* β-gallium oxide, substitutional N impurity at the O site adjacent to a substitutional N impurity at the O site, charge +1, spin 1/2, on the O site with 3 Ga at a mean 1.87 Å and the O site with 3 Ga at a mean 1.87 Å, about C2h symmetry, nucleus: Ga with 3 O at 1.82 to 1.87 Å and 1 N at 1.97 Å, 1.97 Å from the atom with the most spin, mean of 4 alike: DFT-HSE06 (remark: this charge is never the stable one; the isotropic part lacks core polarization) principal ⁶⁹Ga hyperfine value (smallest in size) 2.84 MHz, principal ⁶⁹Ga hyperfine value (middle in size) -14.4 MHz, principal ⁶⁹Ga hyperfine value (largest in size) -15.8 MHz
* gallium nitride, N on the Ga site, charge +3, spin 1/2, about Cs symmetry, nucleus: Ga with 4 N at 1.92 to 1.95 Å, 1.92 Å from the atom with the most spin, mean of 2 alike: DFT-HSE06 (remark: the isotropic part lacks core polarization) principal ⁶⁹Ga hyperfine value (smallest in size) -109 MHz, principal ⁶⁹Ga hyperfine value (middle in size) -109 MHz, principal ⁶⁹Ga hyperfine value (largest in size) -112 MHz